* trigonal YGa$_{2}$N$_{3}$ (P-3m1, trigonal): PW91 harmonic mean of the directional hole effective masses 0.689 m₀